Simulation summary

the Σ3 (111)[1-10] symmetric tilt grain boundary in bcc W; r²SCAN; distance from the center of the largest interstitial hole to the nearest nucleus: 2.16 angstrom
(112)-oriented twin boundary within monoclinic HfO2; r²SCAN (remark: a lower structure may exist); distance from the center of the largest interstitial hole to the nearest nucleus: 2.23 angstrom
Σ51 (551)[1-10] symmetric tilt grain boundary in rock-salt TiN; r²SCAN; distance from the center of the largest interstitial hole to the nearest nucleus: 1.97 angstrom
asymmetric 48.9° grain boundary (1 -4 0)/(-10 -2 7) (Σ51) in bcc Ta; r²SCAN (remark: a lower structure may exist; may depend on the cell's size); maximum interstitial hole radius, hole centre to nearest atom centre: 2.16 angstrom
Σ13 (320)[001] symmetric tilt grain boundary in rock-salt MgO; r²SCAN; distance from the center of the largest interstitial hole to the nearest nucleus: 2.20 angstrom
the Σ79 (11 1 6)[11-2] symmetric tilt grain boundary in bcc Mo; r²SCAN; distance from the center of the largest interstitial hole to the nearest nucleus: 2.24 angstrom
(102)[010] STGB in rutile SnO2; r²SCAN; distance from the center of the largest interstitial hole to the nearest nucleus: 2.03 angstrom
Σ5 (001) twist grain boundary in fluorite NiSi2; r²SCAN (remark: a lower structure may exist); distance from the center of the largest interstitial hole to the nearest nucleus: 2.56 angstrom
the (104)[010] symmetric tilt grain boundary in C11b WSi2; r²SCAN; distance from the center of the largest interstitial hole to the nearest nucleus: 2.09 angstrom
the Σ73 (661)[1-10] symmetric tilt grain boundary in fcc Al; r²SCAN; distance from the center of the largest interstitial hole to the nearest nucleus: 2.22 angstrom
Σ75 (7-51)[11-2] symmetric tilt grain boundary in fcc Cu; r²SCAN; distance from the center of the largest interstitial hole to the nearest nucleus: 1.78 angstrom
the asymmetric 57° grain boundary (6 -1 -5 -9)/(-2 5 -3 -11) in hcp Ru; r²SCAN; maximum interstitial hole radius, hole centre to nearest atom centre: 2.12 angstrom
asymmetric 46.4° grain boundary (12 -11 5)/(16 -3 -5) (Σ29) in fcc Rh; r²SCAN; maximum interstitial hole radius, hole centre to nearest atom centre: 2.17 angstrom
(413) TB in β-Sn; r²SCAN (remark: r2SCAN puts another bulk phase lower; a lower structure may exist; may depend on the cell's size); distance from the center of the largest interstitial hole to the nearest nucleus: 2.69 angstrom
planar defect with a translation vector near [0.35 -0.38 0.46] derived from the (2 3 1) anti-phase boundary of shift 1/2[1 -1 1] in NiAl with the CsCl structure; r²SCAN (remark: it slid to another displacement vector as it relaxed); maximum interstitial hole radius, hole centre to nearest atom centre: 1.77 angstrom
Σ77 (645)[11-2] symmetric tilt grain boundary in diamond-cubic Si; r²SCAN (remark: may depend on the cell's size); distance from the center of the largest interstitial hole to the nearest nucleus: 2.71 angstrom